Computed values

## the gas-phase oxidative addition RuCl4 + NH3 → RuH(NH2)Cl4
PW6B95-D3(BJ)//ωB97X-D3(BJ) results
remark: the same calculation in ωB97M-V missed its lab check on transition metals' reaction enthalpies; a ground state's spin is unsure; spin-contaminated; a species has a lower, rearranged form; a species is a high-lying triplet, not what would really form
reaction enthalpy ΔH<sub>r</sub> (298 K): 164.8 kJ mol⁻¹

## an adlayer of atomic P on Ir(111), 1.03 nm² cell
r2SCAN+rVV10//rev-vdW-DF2 results
E<sub>form</sub> per adsorbate (mean, 1.0 nm⁻², reference states PH<sub>3</sub>(g), H<sub>2</sub>(g)): -2.56 eV
E<sub>form</sub> per adsorbate (mean, 3.9 nm⁻², reference states PH<sub>3</sub>(g), H<sub>2</sub>(g)): -2.47 eV
E<sub>form</sub> per adsorbate (mean, 5.8 nm⁻², reference states PH<sub>3</sub>(g), H<sub>2</sub>(g)): -2.30 eV
E<sub>form</sub> per adsorbate (mean, 7.8 nm⁻², reference states PH<sub>3</sub>(g), H<sub>2</sub>(g)): -2.10 eV
E<sub>form</sub> per adsorbate (mean, 9.7 nm⁻², reference states PH<sub>3</sub>(g), H<sub>2</sub>(g)): -1.83 eV
E<sub>form</sub> per adsorbate (mean, 11.6 nm⁻², reference states PH<sub>3</sub>(g), H<sub>2</sub>(g)): -1.50 eV

## gaseous GaMe(OH)2, name: dihydroxo(methyl)gallium
ωB97M-V//ωB97X-D3(BJ) results
cation relaxation energy (E<sub>relaxed</sub> − E<sub>neutral</sub> geometry): -0.92 eV

## gas-phase DEA reaction BH<sub>2</sub>(NCO) + e⁻ → BH(NCO) + H⁻
CCSD(T)//ωB97X-D3(BJ) results
remark: not checked against measurements
thermochemical threshold at 0 K: 3.65 eV

## Si(111), with one CH3 on each top Si atom, O atom (in CO2; bonded to C, and to Si of the surface) of reacted CO2 (turned into C2H3O2 (with CH3 from the slab, on Si)), coverage 0.87 per nm²
HSE06 ΔSCF on r2SCAN+rVV10 geometries results
remark: other products may be lower
O 1s XPS binding energy referred to the vacuum level of the surface before adsorption and calibrated to a single measured peak: 536.59 eV

## bare TiN(100), reaction [C4H9S]* + MoOCl4 → Cl* + [C4H9S]MoOCl3* at a full inhibitor layer of butanethiol (bound by BuSH → C4H9S* + ½ H2; 5.6 per nm²), less one molecule per cell,, 1.78 nm² cell
rev-vdW-DF2//r2SCAN+rVV10 results
remark: not checked against measurements; in the adsorbed product the ligand only bridges to the surface; other bonds change too; the reference layer relaxed to a lower form
reaction energy before product desorption, relative to the separated reactants: -1.07 eV

## gas-phase dissociation Mg(EtCp)2 → Mg(EtCp) + EtCp
ωB97M-V//ωB97X-D3(BJ) results
remark: not checked against measurements
bond dissociation energy at 0 K: 3.51 eV

## zirconium silicate (I4<sub>1</sub>/amd, tetragonal), bromine on the oxygen site
r2SCAN results
net atomic charge of Br from Bader analysis, defect charge state +1: -0.66 e
net atomic charge of Br from Bader analysis, defect charge state -1: -0.55 e